crystal; symmetry; functional; result
LiB6C; Amm2; r2SCAN+rVV10; "density 2.35 g/cm³; energy above competing phases -39 meV/atom; cohesive energy 6.17 eV/atom"
Gd2CuO4; I4/mmm; r2SCAN+U; "density 8.20 g/cm³; energy above competing phases 8 meV/atom"
NaBeP; P6₃/mmc; r²SCAN; "density 2.04 g/cm³; energy above competing phases -111 meV/atom; cohesive energy 3.34 eV/atom"
CaB₂C₂; I4/mcm; r2SCAN+rVV10; "density 2.72 g/cm³; energy above competing phases -80 meV/atom; cohesive energy 6.49 eV/atom"